DFT results

ordered Mg0.5Zn0.5Se [#160] by PBEsol → orientationally averaged effective hole mass (harmonic average) 0.299 m_e, Voigt–Reuss–Hill shear modulus 19.94 GPa, Hill-averaged Young's modulus 53.40 GPa, elastic stiffness coefficient c11 87.77 GPa, elastic stiffness coefficient c12 40.85 GPa
InGa2AlO6 [#146] by PBEsol (remark: doubtful) → orientationally averaged effective hole mass (harmonic average) 1.596 m_e
ordered W0.25Mo0.75S2 [#44] by vdW-DF-C09 → orientationally averaged effective hole mass (harmonic average) 0.684 m_e
Sc3InAl2N6 [#5], -3% axial strain in the [001] direction by rev-vdW-DF2 → orientationally averaged effective hole mass (harmonic average) 0.517 m_e
SnGe2SiO8 [C2] by PBE → orientationally averaged effective hole mass (harmonic average) 3.172 m_e
K3TaO8 [#121], +1.5% biaxial strain parallel to (001), zero out-of-plane strain by PBEsol (remark: doubtful: two programs disagree under PBEsol) → orientationally averaged effective hole mass (harmonic average) 4.014 m_e
Sn2Ge2SeTe3 [Cm] by GLLB-SC → orientationally averaged effective hole mass (harmonic average) 0.283 m_e
Ga2AlPAs2 [#156] by PBE → orientationally averaged effective hole mass (harmonic average) 0.130 m_e, Voigt–Reuss–Hill shear modulus 43.34 GPa, Hill-averaged Young's modulus 107.3 GPa, elastic stiffness coefficient c11 134.2 GPa, elastic stiffness coefficient c12 40.16 GPa
WS3 [#130] by r²SCAN → orientationally averaged effective hole mass (harmonic average) 1.007 m_e
ScAlO3 [R3c] by r²SCAN → orientationally averaged effective hole mass (harmonic average) 1.115 m_e, Voigt–Reuss–Hill shear modulus 109.9 GPa, Hill-averaged Young's modulus 277.7 GPa, elastic stiffness coefficient c11 402.8 GPa, elastic stiffness coefficient c12 181.5 GPa; vs lab value: ScAlO3 (perovskite, Pnma): shear modulus = 140 GPa (isotropic aggregate)
defect chalcopyrite CdGa2Se4, biaxially strained by +1.5% in the (110) plane by r²SCAN → orientationally averaged effective hole mass (harmonic average) 0.381 m_e, E(ε) − E(0) 2.501 meV atom⁻¹, ⟨σ_∥⟩ (tension positive) 1.121 GPa
Cs2PtBr3F3 [Fmm2] by PBEsol (remark: doubtful) → orientationally averaged effective hole mass (harmonic average) 1.220 m_e
KScHf2O6 [#38], 2.5 GPa by PBEsol → orientationally averaged effective hole mass (harmonic average) 1.743 m_e
Mo2S3Se [Cm] by PBE+D3(BJ) → orientationally averaged effective hole mass (harmonic average) 0.740 m_e
In2Ga2AlN5 [#21] by PBE+D3 (remark: doubtful) → orientationally averaged effective hole mass (harmonic average) 0.293 m_e
YGaN2 [#166] by WC → orientationally averaged effective hole mass (harmonic average) 0.675 m_e